{"formula": "Ca2Cu4GeP3", "sg": "P-4m2", "xc": "DFT-r2SCAN", "reflectivity (450 nm) [%]": 37, "reflectivity (550 nm) [%]": 35, "reflectivity (633 nm) [%]": 42, "reflectivity (650 nm) [%]": 45}